PBEsol gives ordered Al-for-Mo substitution (1 per 16 Mo sites) in molybdenum (space group No. 229) (neutral Mo15Al cell of symmetry Pm-3m) a mean a-axis lattice parameter in terms of the host cell of 3.126 Å.

PBEsol predicts that ordered Si-for-Ge substitution (1 per 16 Ge sites) in germanium (space group No. 227) (neutral Ge15Si cell of symmetry R3m) has a mean a-axis lattice parameter in terms of the host cell of 5.655 Å.

PBEsol predicts that ordered Sn-for-Al substitution (1 per 8 Al sites) in aluminum nitride (space group No. 186) (wurtzite structure, neutral Al7SnN8 cell of symmetry Cm) (remark: may be of another magnetic state) has a mean a-axis lattice parameter in terms of the host cell of 3.171 Å, a ⟨b⟩ of the host's cell of 3.165 Å, an average lattice parameter c referred to the host unit cell of 5.147 Å, a mean host-cell angle β of 89.83 deg and a γ, host cell mean of 119.94 deg.

RPBE gives an ordered alloy with Li on 1 of 16 W sites in W (space group Im-3m) (neutral W15Li cell of symmetry Pm-3m) a mean a-axis lattice parameter in terms of the host cell of 3.183 Å.

PBEsol predicts that ordered As-for-P substitution (1 per 8 P sites) in indium(III) phosphide (space group No. 216) (neutral In8P7As cell of symmetry F-43m) has a mean a-axis lattice parameter in terms of the host cell of 5.904 Å.